Simulation summary

Task: estimate the r2SCAN+SOC result for the (101) surface of V5Se4 in I4/m (6.2 Å film) (remark: doubtful: it includes the strain energy of another functional's geometry).
Answer: surface energy per unit area 1.26 J m⁻²

Q: What does DFT (PBEsol) give for Te substituting for In in InSb in P3m1 (1 in 18) (remark: doubtful)?
A: The total spin moment per cell is 0.250 μB and the largest atomic spin magnetic moment is 0.053 μB.